Calculated properties

We ran HSE06 hybrid DFT on V_O near the Al2O3/GaAs(001) interface (As-terminated GaAs) (a-Al2O3 region, 2.2 Å from interface 1 (top face of As-terminated GaAs(001) facing Al2O3), 4-fold coordinated to Al) (remark: one site in one model; a metastable level; includes a wider rearrangement of the stack; not converged with the cell's size; this method missed its lab check) and found that its E_T,vert(+1→0) − E_V(GaAs) is 0.88 eV, its reorganisation energy released in charge state 0 after vertical charge transition from +1 is 0.64 eV, its E_T,vert(0→+1) − E_V(GaAs) is -0.35 eV, its reorganisation energy released in charge state +1 after vertical charge transition from 0 is 0.60 eV and its mass-weighted structural difference between the equilibrium geometries in charge states +1 and 0 is 4.1 amu^½ Å.